Simulation summary

Nb4AlB (space group P4/mcc), (101) surface, 5.8 Å film / r2SCAN+rVV10 / γ_surf 2.9 J/m^2
pseudo-hollandite TlCr5Se8, neutral Se on the Cr site (Se(Cr)) (site 1 of 3), 28-atom cell, μi = μi(pure element) / r2SCAN+rVV10 (remark: doubtful: it includes the strain energy of another functional's geometry) / defect formation enthalpy ΔHf 3.5 eV
MgLa2Y (space group I-4m2), (100) surface, 9.9 Å film / vdW-DF-cx / work function Φ 2.2 eV
Sn8Bi2AsP3 (space group Pm, #6) / DFT (r2SCAN) / formation enthalpy 0.1 eV per atom
B5PAs3Sb (space group R3m, #160) / DFT (LDA) / harmonic mean of the directional hole effective masses 0.300 m0
AgCuHgGeS4 (space group I-4, #82), P replacing S (P(S)), 1 out of 16 / hybrid DFT (HSE06) (remark: doubtful: it includes the strain energy of another functional's geometry) / substitutional energy 1.5 eV
Nb2CSe2 (space group P-3m1, #164), 2D form, number of layers: 2 / HSE06+D3(BJ) / theoretical energy gap 0.0 eV
AuZn5 (space group P2_1/m, #11), (010)-oriented surface, 12.0 Å thick layer / r2SCAN+SOC (remark: doubtful: it includes the strain energy of another functional's geometry) / γ_surf 1.1 J/m^2
SnSi4C2Ge3 (space group Imm2), (100) surface, 7.0 Å film / hybrid DFT (HSE06) / theoretical lowest direct band-gap energy E_dir 0.937 eV
Sr4Zn3Ge (space group Pmm2, #25), neutral Ge vacancy defect (Vac(Ge)), 32-atom cell, μi = μi(pure element) / DFT-PBEsol / defect formation enthalpy ΔHf 1.6 eV
discandium carbide (Sc2C) (space group P-3m1, #164) / DFT (LDA) / density of electronic states g(E) within roughly 0.4 eV on either side of the Fermi level 0.872 states/eV per atom
Mg4Pd3 (space group R-3, #148), neutral Mg vacancy defect (Vac(Mg)) (next to 2 Mg and 6 Pd), 28-atom host supercell / vdW-DF-cx / density of electronic states g(E) within roughly 0.4 eV on either side of the Fermi level 0.396 states/eV per atom
silicon monotelluride (SiTe) (space group Cmc2_1, #36), 2D form, 1-layer / r2SCAN+D3(BJ) / formation enthalpy 0.1 eV per atom
Zr2RuZn (space group P4/mmm, #123), (110)-oriented surface, 6.9 Å thick layer / DFT (r2SCAN) / density of electronic states g(E) within roughly 0.2 eV on either side of the Fermi level 0.692 states/eV per atom
WTiO4 (space group P2_12_12, #18), (100)-oriented surface, 11.6 Å thick layer / hybrid DFT (HSE06) (remark: doubtful: this k-mesh is coarse for a metal) / work function Φ 5.7 eV
NbPd, thin (101)-oriented layer, approx. thickness: 9 Å, orientation: {111} (parent cubic basis), substitution: Ta for outermost Nb / HSEsol / work function Φ 4.9 eV